Within r2SCAN on HSE06 geometries, platinum in an interstitial position in 4H-SiC (4H polytype, charge -1, spin 1/2, about C1 symmetry, nucleus: Si with 2 C at 1.81 to 1.85 Å, 1 Pt at 2.13 Å and 2 Si at 2.54 to 2.57 Å, with the most spin) is found to have an integrated spin magnetization in the atom's Voronoi volume of 0.329 electrons.

A palladium atom occupying a hafnium lattice site in m-HfO2 (charge +2, spin 1, about C1 symmetry, nucleus: Pd with 6 O at 1.94 to 2.10 Å, part of the defect, 2.0 Å from the atom with the most spin) was studied in r2SCAN on HSE06 geometries, where its integrated spin magnetization in the atom's Voronoi volume equals 0.117 electrons.